Calculated properties

Calculations on a surface Ru atom (bonded to 9 Ru, and to 2 C of the adsorbate; 0.1 Å above the adsorbate-free surface's top heavy atom) beside reacted Ru(EtCp)2 (rearranged) on Ru(0001) (clean surface) (adsorption density 0.99 nm⁻²) with r2SCAN ΔSCF on r2SCAN+rVV10 geometries (remark: its lab check passed, but had no case like this; other products may be lower) yield a BE(Ru 3d5/2) relative to the Fermi edge with single-line experimental calibration of 279.69 eV, a ruthenium 3d5/2 core-electron binding energy shift (ΔCEBE) from the same level in the substrate of -0.30 eV, an initial-state contribution to the Ru 3d5/2 core-level shift relative to the substrate peak of -0.29 eV and a Ru 3d5/2 final-state shift vs. the substrate line of -0.01 eV.